DFT-r2SCAN run on Pb3O(OH)2I2 in C2/m finished: single-crystal elastic constant C44 = 4.5 GPa, single-crystal elastic constant C55 = 5.8 GPa, single-crystal elastic constant C66 = 9.7 GPa, single-crystal elastic constant C15 = 3.4 GPa, single-crystal elastic constant C25 = 1.8 GPa, single-crystal elastic constant C35 = -0.1 GPa
DFT-r2SCAN run on Yb2Ni12As7 in P-6 finished: single-crystal elastic constant C11 = 231 GPa, single-crystal elastic constant C12 = 126 GPa, single-crystal elastic constant C13 = 111 GPa, single-crystal elastic constant C33 = 210 GPa, single-crystal elastic constant C44 = 36.8 GPa